Calculated properties

wurtzite Si0.5Ge0.5 by PET-OMat-S (machine-learned potential) -> energy relative to the P21 structure 15.49 meV/atom